Q: What does HSE06+SOC give for the interface of GaAs with Al0.4375Ga0.5625As0.8125P0.1875, strained to GaAs (001)?
A: The band offset CBM(Al0.4375Ga0.5625As0.8125P0.1875) − CBM(GaAs) is 0.289 eV, the band offset VBM(GaAs) − VBM(Al0.4375Ga0.5625As0.8125P0.1875) is 0.317 eV, the calculated bandgap of GaAs is 1.30 eV and the calculated bandgap of Al0.4375Ga0.5625As0.8125P0.1875 is 1.91 eV.

Task: estimate the r²SCAN+rVV10 result for Tl (0001) on top of AlF3 (11−20) (remark: this method failed a lab check: a work of adhesion's change between two substrates).
Answer: work of separation 0.210 J m-2, interfacial work of adhesion (bounded above by 2γ of the metal) 0.212 J m-2 and θc 123 degrees

Q: What does r²SCAN+rVV10 with HSE06 band edges give for I-42d AgInSe2(101) on Fm-3m K2O(110)?
A: The band offset VBM(AgInSe2) − VBM(K2O) is 0.119 eV and the band offset CBM(AgInSe2) − CBM(K2O) is -2.21 eV.

Q: What does r²SCAN+rVV10 with HSE06 band edges give for monoclinic TaON (100) covered by orthorhombic Y3Ge5 (010) (remark: this method failed a lab check: a barrier's change between two metals on one substrate)?
A: The Schottky barrier height for electrons is 0.351 eV and the Schottky barrier height for holes is 2.73 eV.

Q: What does r²SCAN+rVV10 give for fcc Cu (110) deposited on orthorhombic Sr2Ta2O7 (010)?
A: The minimum atom–atom distance between film and substrate is 2.08 Å and the interface dipole barrier is 1.27 eV.

Q: What does r²SCAN+rVV10 give for Pnma Ir2Si(010) on F-43m GaSb(110) (remark: this method failed a lab check: work of separation)?
A: The work of separation is 2.22 J m-2.

Q: What does r²SCAN+rVV10 with HSE06 band edges give for a cubic PbTiO3 (100)/rhombohedral YOF (0001) stack?
A: The band offset VBM(PbTiO3) − VBM(YOF) is 1.22 eV and the band offset CBM(PbTiO3) − CBM(YOF) is -2.74 eV.

Task: estimate the r²SCAN+rVV10 with HSE06 band edges result for a rhombohedral AlF3 (01-12)/tetragonal MgF2 (100) stack.
Answer: band offset VBM(AlF3) − VBM(MgF2) -0.000267 eV and band offset CBM(AlF3) − CBM(MgF2) 1.11 eV

Q: What does r²SCAN+rVV10 give for Cmcm NiB(110) on P63/mmc MnTe(0001), fit 3?
A: The minimum atom–atom distance between film and substrate is 2.25 Å and the interface dipole barrier is -0.598 eV.

Task: estimate the r²SCAN+rVV10 result for Fm-3m HfB12(110) on Cmc21 Si2N2O(110).
Answer: minimum atom–atom distance between film and substrate 1.52 Å and interface dipole barrier 0.434 eV

Q: What does r2SCAN give for Mg3Sn deposited on amorphous SiO2 (remark: a learned potential made the glass)?
A: The gate electrode EWF is 3.65 eV and the Φm,vac (separated metal slab) is 3.52 eV.

Q: What does r²SCAN+rVV10 give for bcc Nb (100) deposited on hexagonal WC (10-10)?
A: The work of separation is 5.23 J m-2, the minimum atom–atom distance between film and substrate is 2.07 Å and the contact potential difference Φ(Nb) − Φ(WC) is -1.57 eV.

Q: What does r2SCAN give for Pb2O3 (P21/c)?
A: The bulk modulus is 78 GPa.

Task: estimate the r²SCAN+rVV10 with HSE06 band edges result for a cubic SrO (100)/cubic Si (100) stack.
Answer: band offset VBM(SrO) − VBM(Si) -2.44 eV and band offset CBM(SrO) − CBM(Si) 1.22 eV

Task: estimate the r²SCAN+rVV10 with HSE06 band edges result for F-43m ScPdSb(110) on F-43m ZnTe(110).
Answer: band offset VBM(ScPdSb) − VBM(ZnTe) 1.63 eV and band offset CBM(ScPdSb) − CBM(ZnTe) -0.00234 eV

Q: What does r²SCAN+rVV10 give for NiAs-type RhTe (10-10) deposited on orthorhombic ScAlO3 (100)?
A: The minimum atom–atom distance between film and substrate is 2.84 Å and the interface dipole barrier is -0.123 eV.

Task: estimate the r²SCAN+rVV10 with HSE06 band edges result for Au (111) on top of Al2SiO5 (101).
Answer: Schottky barrier height for electrons 2.81 eV

Q: What does r2SCAN give for Mo3Pt deposited on amorphous ZrO2 (remark: a learned potential made the glass)?
A: The Φm,vac (separated metal slab) is 4.17 eV and the work of separation with slabs frozen at the interface geometry is 2.71 J m-2.

Q: What does r²SCAN+rVV10 give for tetragonal AlInP2 (100) [zincblende (110)] deposited on hexagonal K3As (0001)?
A: The work of separation is 0.637 J m-2, the minimum atom–atom distance between film and substrate is 2.67 Å and the interface dipole barrier is 2.30 eV.

Q: What does r²SCAN+rVV10 with HSE06 band edges give for hexagonal MoSe2 (0001) covered by fcc Ni (111) (remark: this method failed a lab check: a barrier's change between two metals on one substrate)?
A: The Schottky barrier height for electrons is 0.619 eV and the Schottky barrier height for holes is 0.783 eV.
Experiment gives Ni on MoSe2 a Schottky barrier for electrons of 0.28 eV (8 nm thick flake, FET transfer characteristics) and a Schottky barrier for holes of 0.76 eV (extracted with tunnelling model assuming hole mass 0.64, FET minimum current analysis).

Q: What does r²SCAN+rVV10 with HSE06 band edges give for F-43m BeTe(100) on I-42d CaGeN2(001)?
A: The band offset VBM(BeTe) − VBM(CaGeN2) is 2.02 eV and the band offset CBM(BeTe) − CBM(CaGeN2) is 0.394 eV.

Q: What does r²SCAN+rVV10 give for R-3m Sr2NI(10-14) on I-42m Cu2HgSiTe4(110)?
A: The work of separation is 0.616 J m-2, the minimum atom–atom distance between film and substrate is 1.85 Å and the interface dipole barrier is -1.60 eV.

Q: What does r²SCAN+rVV10 give for hexagonal Tc (10-10) deposited on cubic CsH (100)?
A: The minimum atom–atom distance between film and substrate is 1.82 Å and the interface dipole barrier is 3.94 eV.

Task: estimate the r2SCAN result for the (102) surface of Cu3FeS4 (I-42m).
Answer: surface energy per unit area 0.62 J m-2